Calculated properties

| Formula | Space group | Theory | Result |
|---|---|---|---|
| LiSrP | P6₃/mmc | r2SCAN | volume 22.2 Å³ per atom |
| 2H delafossite AuAlO₂ | - | HSE06 | calculated smallest direct band-gap energy E_g,dir 2.59 eV |